{"formula": "ε-Fe5Al8(110) surface", "xc": "the study of adsorption in BEEF-vdW (on RPBE's structures)", "σ_BEEF-vdW(ΔE_ads(N)) [eV]": 0.46}